Simulation summary

HISS run on HfNbMn2 (Fm-3m), (110) surface, 6.5 Å film finished: DOS within ~0.2 eV of E_F = 0.551 states/eV per atom, spin polarization near E_F = -32.56 %, maximum spin magnetic moment on a single atom = 3.741 Bohr magnetons
DFT-LDA run on uranium bismuth nitride U2BiN2 (#139), (101) surface, 11.0 Å film finished: DOS within ~0.2 eV of E_F = 2.032 states/eV per atom, spin polarization near E_F = 94.67 %, maximum spin magnetic moment on a single atom = 1.261 Bohr magnetons
optB88-vdW run on intermetallic ScZrIrAg (#216) finished: DOS within ~0.2 eV of E_F = 0.830 states/eV per atom, average band velocity magnitude at E_F = 3.199 10⁵ m/s
DFT-LDA run on intermetallic Mg4Ag5Bi(110) (#123), 4.8 Å film (remark: doubtful) finished: DOS within ~0.2 eV of E_F = 0.399 states/eV per atom
r2SCAN+rVV10 run on LaRhNiSnAs (P4/nmm), (100) surface, 6.4 Å film finished: DOS within ~0.2 eV of E_F = 0.860 states/eV per atom
GGA-PBEsol run on HfPd2Au (P4/mmm), (110) surface, 4.8 Å film (remark: doubtful) finished: DOS within ~0.2 eV of E_F = 0.455 states/eV per atom
HSE run on Sr3In4Ga2 (C2/m), (010) surface, 9.7 Å film finished: DOS within ~0.2 eV of E_F = 0.525 states/eV per atom
HSE run on intermetallic CaAuGa(001) (#12), 10.7 Å film finished: DOS within ~0.2 eV of E_F = 0.320 states/eV per atom